First-principles data

Calculations on Mg$_{2}$Cd$_{3}$STe$_{4}$ (space group R3m) with PET-OMAD-S (machine-learned potential) yield a bulk modulus of 41 GPa.
With HLE17, we obtain for CsNaCdS$_{2}$ (space group P3m1) a calculated band gap of 1.93 eV.
With HSE06, we obtain for La$_{5}$TiIn$_{2}$N$_{2}$ (space group I4/mmm) (remark: doubtful: the average over energy may be far from the value at the Fermi level itself, and can even change the other way) a density of states within about 0.2 eV of the Fermi level of 0.415 states/eV per atom.
Calculations on InGaTe5 (space group Cmc21) with LDA (remark: doubtful: it includes the strain energy of another functional's geometry) yield an energy of mixing from In2Te5 and Ga2Te5 in the Cc structure of 3.914 meV/atom.
Calculations on NbW5Mo2 (space group I4/mmm) with HSE06 yield a density of states within about 0.2 eV of the Fermi level of 0.343 states/eV per atom, a shear modulus (Hill average) of 142.8 GPa, a Young's modulus (Hill average) of 370.7 GPa, an elastic constant C11 of 548.3 GPa, an elastic constant C12 of 186.9 GPa and an elastic constant C13 of 180.6 GPa.
Calculations on Ba2Au (space group Cmce) with PET-MAD-S 1.6 (machine-learned potential) yield a volume of 47.7 Å³/atom.
Calculations on La$_{2}$AgCuSi$_{2}$ (space group P$\bar{6}$m2) with HSE06 yield an elastic constant C33 of 112.7 GPa, an elastic constant C44 of 50.19 GPa, a Poisson's ratio (Hill average) of 0.241, a longitudinal speed of sound in a polycrystal of 4.912 km/s, a transverse speed of sound in a polycrystal of 2.867 km/s and an elastic Debye temperature of 334.7 K.
With HSE06, we obtain for GaB$_{3}$Sb$_{2}$As$_{2}$ (space group Cm) a calculated band gap of 0.42 eV.